Calculated properties

reactant complex of the gas-phase reaction Si(CH3)3(N(CH3)2) + B(OH)(OSiH3)2 → Si(CH3)3(OB(OSiH3)2) + HN(CH3)2, singlet; second reactant: a molecular model of boron's hydroxyl; surface modeled: silica / ωB97X-D3(BJ) / Si-N distance (bond that the reaction breaks) 1.76 Å / Si-N Mayer bond order (bond that the reaction breaks) 0.94 / H-O distance (bond that the reaction breaks) 1.00 Å / H-O Mayer bond order (bond that the reaction breaks) 0.85 / Si-O distance (bond that the reaction forms) 3.62 Å / Si-O Mayer bond order (bond that the reaction forms) 0.00
tetragonal P42/nmc phase of ZrO<sub>2</sub> with Ta substituting on 12.5% of the cation sublattice, charge-balanced by vacancies on 3.12% of the cation sites, stress-free, Zr<sub>27</sub>Ta<sub>4</sub>O<sub>64</sub> SQS supercell, one configuration / DFT (r2SCAN) (remark: the same calculation in r2SCAN+rVV10 missed its lab check) / energy relative to the polar Pca21 phase 20.8 meV per formula unit
bare Cu(111), inhibitor layer of ethanol (bound by EtOH → C2H5O* + ½ H2), 1.48 nm² cell / r²SCAN+rVV10 (remark: this method missed its lab check on layers' densities and losses) / reaction energy per added molecule (from 0 to 0.7 per nm²) -0.61 eV / reaction energy per added molecule (from 0.7 to 1.3 per nm²) -0.58 eV / reaction energy per added molecule (from 1.3 to 2 per nm²) -0.57 eV / reaction energy per added molecule (from 2 to 2.7 per nm²) -0.48 eV / reaction energy per added molecule (from 2.7 to 3.4 per nm²) -0.45 eV / reaction energy per added molecule (from 3.4 to 4 per nm²) -0.47 eV
first intermediate in the aqueous cleavage of the Si-N bond of Si(NH2)(OH)2-NH2 (a cluster model of silicon nitride) by HF with H3O⁺, 3 further explicit waters, etchant at 1 mol/L, its parts already together, associative path; at this point: adduct / ωB97M-V/SMD//B3LYP-D4 / Si-N Wiberg bond order (bond to the leaving group) 0.46 / intrinsic atomic orbital charge on the central Si 1.87 e / intrinsic atomic orbital charge on the leaving N -0.77 e